According to PET-OMat-S (machine-learned potential), Ag9InSn2 [P-6m2] has a formation enthalpy of 0.0 eV/atom. At the optB88-vdW level, As1 C3 Hf2 Zr2 [#166] shows a formation enthalpy of -1.1 eV/atom. At the PW91 level, BaAl2HfO6 [P4/mmm] shows a formation enthalpy of -2.9 eV/atom. According to r2SCAN+D3(BJ), ordered Si0.5Ge0.5O2 [#65] has a formation enthalpy of -2.4 eV/atom. At the PBEsol level, ordered Cd0.5Zn0.5S0.5Se0.5 [#160] shows a formation enthalpy of -0.6 eV/atom. At the PBEsol level, Ni5 Pd1 [#155] (FM) (remark: doubtful: it includes the strain energy of another functional's geometry) shows a formation enthalpy of 0.1 eV/atom. At the PBEsol level, Nb1 O6 Pb2 Zr1 [#123] (optimization started from an orthorhombic Pmmm cell) shows a formation enthalpy of -2.3 eV/atom. At the PBE level, Mg1 O6 Re1 Sr2 [#225] shows a formation enthalpy of -2.5 eV/atom. According to LDA, O3 Sn1 Ti1 [#38] has a formation enthalpy of -2.6 eV/atom. According to SevenNet-0 (machine-learned potential), MoCo3Si8 [Cmmm] (remark: doubtful: it relaxed to a cell whose proportions differ from the given one's by over 8%) has a formation enthalpy of -0.4 eV/atom. At the PET-OMat-S (machine-learned potential) level, In1 Pd2 Sb1 [#51] shows a formation enthalpy of -0.4 eV/atom. At the LDA level, C1 N4 Ti3 V2 [#166] shows a formation enthalpy of -1.7 eV/atom. At the PET-OMAD-S (machine-learned potential) level, Al1 As1 Br1 Cu1 [#24] shows a formation enthalpy of -0.3 eV/atom. At the PBEsol level, Ag2 Co2 Mg1 Mn1 [#11] shows a formation enthalpy of 0.2 eV/atom. According to PBEsol, Nb1 Ti1 [#25] has a formation enthalpy of 0.1 eV/atom. According to PBE, ordered In0.75Ga0.25As [#8] has a formation enthalpy of -0.2 eV/atom. According to r2SCAN+D3(BJ)-ATM, Ga6 N8 Sc1 Y1 [#12] has a formation enthalpy of -0.6 eV/atom. At the PBE level, TaNbTe8 [P422] shows a formation enthalpy of -0.3 eV/atom. At the PBEsol level, Ge3 Hf2 O10 [#12] shows a formation enthalpy of -2.2 eV/atom. According to PBEsol, Cr2 Mn4 V1 W1 [#166] has a formation enthalpy of 0.0 eV/atom. According to PBEsol, La4 O10 Pd3 [#139] has a formation enthalpy of -2.2 eV/atom. According to SevenNet-l3i5 (machine-learned potential), O4 Sc2 Zn1 [#227] has a formation enthalpy of -2.9 eV/atom. At the LDA level, C2 Hf1 Ta1 [#10] shows a formation enthalpy of -0.9 eV/atom. According to MACE-MPA-0 (machine-learned potential), Fe3 Mn1 [#221] has a formation enthalpy of 0.0 eV/atom.